Simulation summary

compound & space group & functional & formation energy from the elements [eV/atom] & measured \\
\hline
Fe$_{5}$Rh$_{9}$Sn$_{5}$ & I$\bar{4}$, no. 82 & GGA-PBE & -0.24 & - \\
Cs2KTlCl6 & Fm-3m & r²SCAN+rVV10 & -1.84 & - \\
Mn(SeO$_{3}$)$_{2}$ & P2$_{1}$/c, no. 14 & r²SCAN+U+rVV10 & -1.20 & - \\
LaNiBe$_{3}$ & I4mm, no. 107 & GGA-PBE & 0.00 & - \\
Ba3Sc2O5Cl2 & I4/mmm & optB86b-vdW & -3.31 & - \\
epsilon-TiO & - & GGA-PBE & -2.56 & TiO (phase not stated): formation enthalpy -524.17 kJ/mol \\
Rh2S3 & R-3c & r²SCAN & -0.63 & Rh2S3 (Pbcn): formation enthalpy -262.47 kJ/mol (298 K) \\
TaTcO$_{4}$ & P$\bar{1}$, no. 2 & r²SCAN & -2.32 & - \\
TiBAsO$_{6}$ & Fdd2, no. 43 & HSE06 & -2.17 & - \\
LuGaO$_{2}$ & P6$_{3}$mc, no. 186 & r²SCAN & -2.42 & - \\
Lu2Mn3Fe & Ama2 & r²SCAN & -0.04 & - \\
CaCdSe$_{2}$ & R$\bar{3}$m, no. 166 & r²SCANh & -1.51 & - \\